Calculated properties

We ran r²SCAN+rVV10 on C11H10ClNO3 [P21] and found that its mean electron effective mass is 8.90 m_e.

We ran r2SCAN on NpCe2K3N6 [C2/m] and found that its mean electron effective mass is 32.00 m_e.

We ran r²SCAN+U on SrMn2O4 [Pmmn] and found that its mean electron effective mass is 2.90 m_e.

We ran r²SCAN+rVV10 on Cs2TcI5Br [I4mm] and found that its mean electron effective mass is 1.80 m_e.

When AgBa2LiH6 [Fm-3m] is calculated with r2SCAN, the mean electron effective mass is 0.53 m_e.

We ran r²SCAN+rVV10 on Pb4La2O7 [P-1] and found that its mean electron effective mass is 0.88 m_e.

When Rh2CdS4 [Fd-3m] is calculated with r2SCAN, the mean electron effective mass is 0.36 m_e.

When FeMgSiO4 olivine is calculated with r²SCAN+U, the mean electron effective mass is 12.00 m_e.

We ran r2SCAN on zircon scandium vanadate and found that its mean electron effective mass is 1.20 m_e.

When LaBa2TlF8 [I-4m2] is calculated with r2SCAN, the mean electron effective mass is 1.80 m_e.

We ran r2SCAN on Zn2GaV3O11 [P-1] and found that its mean electron effective mass is 9.60 m_e.

We ran r2SCAN on ZnLaSbO [R-3m] and found that its mean electron effective mass is 0.73 m_e.

We ran r2SCAN on La2OS2 [Ibam] and found that its mean electron effective mass is 0.48 m_e.

We ran r²SCAN+rVV10 on HgLiRbS2 [I-4m2] and found that its mean electron effective mass is 0.24 m_e.

We ran r²SCAN+rVV10 on C13H10BrF3N2O2 [P-1] and found that its mean electron effective mass is 6.50 m_e.

We ran r2SCAN on MoPu4O10 [R-3m] and found that its mean electron effective mass is 13.00 m_e.